Simulation summary

Task: estimate the RPBE//rev-vdW-DF2 result for CH₃C(C)O on Ni(111) (remark: the same calculation in rev-vdW-DF2 missed its lab check).
Answer: formation energy E_f with respect to gaseous CH₄, H₂O and H₂ 4.38 eV